Computed values

HSE06 on r2SCAN geometries gives an O atom (bonded to 2 In, 1 Ga and 1 Zn at 1.88 to 2.41 Å) in a-InGaZnO4 (low density, 5.53 g/cc) (defect-free, quenched sample 3) (remark: such values missed their lab check; a learned potential made the glass) a C_Q (e²qQ/h) of ¹⁷O of 3.05 MHz.
r2SCAN with semicore states gives an O atom (bonded to 2 In and 2 Zn at 1.87 to 2.40 Å) in a-InZnO (In:Zn = 1:1) (defect-free, quenched sample 1) (remark: such values missed their lab check; a learned potential made the glass) a C_Q (e²qQ/h) of ¹⁷O of -1.88 MHz.
LAK on r2SCAN geometries gives an O atom (bonded to 3 Ga at 1.84 to 1.91 Å) (the higher in coupling of 2 such) in a-Ga2O3 (defect-free, quenched sample 1) (remark: such values missed their lab check; a learned potential made the glass) a C_Q (e²qQ/h) of ¹⁷O of 5.13 MHz.
r²SCAN gives an O atom (bonded to 2 In and 2 Zn; 2.98 Å from the defect) at an O vacancy holding two H (charge 0; as two H on metals; the missing O was bonded to 2 In and 2 Zn; nearest metals In at 2.1 Å, Zn at 2.2 Å, Zn at 2.3 Å, In at 2.3 Å and Zn at 3.3 Å) in a-InZnO (In:Zn = 2:1) (remark: such values missed their lab check; a learned potential made the glass) a C_Q (e²qQ/h) of ¹⁷O of 2.40 MHz and an electric field gradient asymmetry parameter of 0.06.
r2SCAN with semicore states predicts that an O atom (bonded to 3 In and 1 Ga at 1.97 to 2.18 Å) in amorphous mixed oxide of indium, gallium and zinc in the atomic proportions 3:1:2 (defect-free, quenched sample 6) (remark: such values missed their lab check; a learned potential made the glass) has a C_Q (e²qQ/h) of ¹⁷O of -1.38 MHz.
HSE06 on r2SCAN geometries gives an O atom (bonded to 4 In; 3.42 Å from the defect) at an O vacancy (charge +2; the missing O was bonded to 3 In and 1 Ga; nearest metals In at 2.4 Å, In at 2.4 Å, In at 2.7 Å, Ga at 3.0 Å and Ga at 3.5 Å) in a-InGaO (In:Ga = 3:1) (remark: such values missed their lab check; a learned potential made the glass; includes a lasting rearrangement of the glass) a C_Q (e²qQ/h) of ¹⁷O of -2.23 MHz.
r²SCAN predicts that an O atom (bonded to 1 In and 3 Zn; 2.82 Å from the defect) at interstitial H (charge -1; as H on metal; nearest metals Zn at 1.7 Å, Zn at 1.7 Å, In at 2.7 Å, In at 3.0 Å and Zn at 3.0 Å) in amorphous In-Zn oxide (In:Zn = 1:5) (remark: such values missed their lab check; a learned potential made the glass; usually not the lowest form at this charge) has a C_Q (e²qQ/h) of ¹⁷O of -2.10 MHz and an electric field gradient asymmetry parameter of 0.74.
LAK on r2SCAN geometries predicts that an O atom (bonded to 2 In and 1 Ga; 3.94 Å from the defect) at interstitial H (charge +1; as a hydroxyl; nearest metals Ga at 2.4 Å, In at 2.5 Å, Ga at 2.6 Å, In at 2.7 Å and Ga at 2.8 Å) in a-InGaO (In:Ga = 1:2) (remark: such values missed their lab check; a learned potential made the glass) has a C_Q (e²qQ/h) of ¹⁷O of 5.03 MHz.
HSE06 on r2SCAN geometries gives an O atom (bonded to 1 Ga and 3 Zn; 3.26 Å from the defect) at interstitial H (charge +1; as a hydroxyl; nearest metals Zn at 2.3 Å, Zn at 2.4 Å, In at 2.7 Å, In at 2.8 Å and Ga at 2.9 Å) in amorphous mixed oxide of indium, gallium and zinc in the atomic proportions 4:2:3 (remark: such values missed their lab check; a learned potential made the glass; the structure isn't a minimum in HSE06; includes a lasting rearrangement of the glass) a C_Q (e²qQ/h) of ¹⁷O of 3.55 MHz.
r²SCAN predicts that an O atom (bonded to 2 In and 2 Ga; 2.84 Å from the defect) at interstitial H (charge -1; as H on metal; nearest metals Zn at 1.6 Å, In at 2.2 Å, Ga at 2.2 Å, Ga at 3.3 Å and Zn at 3.6 Å) in amorphous mixed oxide of indium, gallium and zinc in the atomic proportions 1:2:1 (remark: such values missed their lab check; a learned potential made the glass; usually not the lowest form at this charge; includes a lasting rearrangement of the glass) has a C_Q (e²qQ/h) of ¹⁷O of 4.21 MHz and an electric field gradient asymmetry parameter of 0.32.
r²SCAN gives an O atom (bonded to 1 In, 1 Ga and 1 Zn; 3.28 Å from the defect) at an O vacancy holding one H (charge +1; as H on metal; the missing O was bonded to 1 In and 2 Zn; nearest metals Zn at 2.0 Å, Zn at 2.2 Å, In at 2.5 Å, Zn at 3.0 Å and In at 3.1 Å) in amorphous mixed oxide of indium, gallium and zinc in the atomic proportions 2:1:3 (remark: such values missed their lab check; a learned potential made the glass) a C_Q (e²qQ/h) of ¹⁷O of 4.62 MHz and an electric field gradient asymmetry parameter of 0.80.
r²SCAN gives an O atom (bonded to 4 Zn; 2.85 Å from the defect) at an O vacancy holding one H (charge -1; as H on metal; the missing O was bonded to 2 Ga and 1 Zn; nearest metals Zn at 1.6 Å, Ga at 1.8 Å, Zn at 3.0 Å, Ga at 3.2 Å and Zn at 3.3 Å) in amorphous Ga-Zn oxide (Ga:Zn = 1:2) (remark: such values missed their lab check; a learned potential made the glass; metals trap two of the electrons, and in HSE06 such forms are almost never as stable as charge +1) a C_Q (e²qQ/h) of ¹⁷O of -2.01 MHz and an electric field gradient asymmetry parameter of 0.45.
LAK on r2SCAN geometries gives an O atom (bonded to 1 In and 2 Zn; 1.75 Å from the defect) at interstitial H (charge +1; as a hydroxyl; nearest metals Zn at 2.5 Å, In at 2.6 Å, Zn at 2.6 Å, Zn at 2.6 Å and Zn at 2.6 Å) in amorphous In-Zn oxide (In:Zn = 1:3) (remark: such values missed their lab check; a learned potential made the glass) a C_Q (e²qQ/h) of ¹⁷O of 2.80 MHz.
LAK on r2SCAN geometries predicts that an O atom (bonded to 2 In, 1 Ga and 1 Zn; 3.28 Å from the defect) at interstitial H (charge -1; as H on metal; nearest metals Zn at 1.7 Å, In at 1.9 Å, In at 3.0 Å, In at 3.3 Å and Ga at 3.4 Å) in amorphous mixed oxide of indium, gallium and zinc in the atomic proportions 3:1:1 (remark: such values missed their lab check; a learned potential made the glass; usually not the lowest form at this charge) has a C_Q (e²qQ/h) of ¹⁷O of -2.10 MHz.
HSE06 on r2SCAN geometries predicts that an O atom (of a hydroxyl; neighbours In at 2.21 Å (which has 6 O), In at 2.32 Å (6 O), In at 2.34 Å (5 O); H at 0.993 Å; 0.99 Å from the defect) at interstitial H (charge +1; as a hydroxyl; nearest metals In at 2.5 Å, Ga at 2.7 Å, In at 2.7 Å, In at 2.9 Å and Ga at 2.9 Å) in amorphous mixed oxide of indium, gallium and zinc in the atomic proportions 2:1:2 (remark: such values missed their lab check; a learned potential made the glass) has a C_Q (e²qQ/h) of ¹⁷O of -4.97 MHz and an electric field gradient asymmetry parameter of 0.54.
r²SCAN predicts that an O atom (bonded to 2 Ga and 1 Zn at 1.81 to 1.97 Å) in a-GaZnO (Ga:Zn = 5:1) (defect-free, quenched sample 2) (remark: such values missed their lab check; a learned potential made the glass) has a C_Q (e²qQ/h) of ¹⁷O of 5.18 MHz and an electric field gradient asymmetry parameter of 0.40.
r²SCAN gives an O atom (bonded to 4 In; 3.11 Å from the defect) at an O vacancy (charge 0; the missing O was bonded to 3 In and 1 Zn; nearest metals In at 1.8 Å, Zn at 2.4 Å, In at 2.6 Å, In at 2.7 Å and In at 3.0 Å) in amorphous In-Zn oxide (In:Zn = 5:1) (remark: such values missed their lab check; a learned potential made the glass; it may ionize in a larger cell) a C_Q (e²qQ/h) of ¹⁷O of 1.24 MHz and an electric field gradient asymmetry parameter of 0.71.
HSE06 on r2SCAN geometries gives an O atom (bonded to 3 In and 1 Ga; 2.61 Å from the defect) at interstitial H (charge -1; as H on metal; nearest metals In at 1.8 Å, In at 1.9 Å, Ga at 2.8 Å, In at 3.4 Å and Ga at 3.5 Å) in amorphous mixed oxide of indium, gallium and zinc in the atomic proportions 2:1:1 (remark: such values missed their lab check; a learned potential made the glass; usually not the lowest form at this charge; the sign means little, as η is near 1) a C_Q (e²qQ/h) of ¹⁷O of 1.69 MHz.
HSE06 on r2SCAN geometries gives an O atom (bonded to 1 In and 2 Ga; 3.53 Å from the defect) at an O vacancy (charge 0; the missing O was bonded to 1 In, 1 Ga and 1 Zn; nearest metals Ga at 1.4 Å, Zn at 1.6 Å, In at 2.4 Å, Ga at 3.1 Å and In at 3.4 Å) in amorphous mixed oxide of indium, gallium and zinc in the atomic proportions 1:3:2 (remark: such values missed their lab check; a learned potential made the glass) a C_Q (e²qQ/h) of ¹⁷O of 5.20 MHz.
r²SCAN predicts that an O atom (bonded to 2 In, 1 Ga and 1 Zn at 1.84 to 2.47 Å) in amorphous mixed oxide of indium, gallium and zinc in the atomic proportions 5:1:6 (defect-free, quenched sample 4) (remark: such values missed their lab check; a learned potential made the glass) has a C_Q (e²qQ/h) of ¹⁷O of 3.06 MHz and an electric field gradient asymmetry parameter of 0.74.
LAK on r2SCAN geometries gives an O atom (bonded to 2 In and 1 Ga at 1.86 to 2.07 Å) in a-InGaO (In:Ga = 1:1) (defect-free, quenched sample 2) (remark: such values missed their lab check; a learned potential made the glass) a C_Q (e²qQ/h) of ¹⁷O of 5.03 MHz.
r²SCAN gives an O atom (bonded to 1 In, 1 Ga and 2 Zn at 1.98 to 2.17 Å) in amorphous mixed oxide of indium, gallium and zinc in the atomic proportions 1:1:2 (defect-free, quenched sample 2) (remark: such values missed their lab check; a learned potential made the glass) a C_Q (e²qQ/h) of ¹⁷O of 2.65 MHz and an electric field gradient asymmetry parameter of 0.42.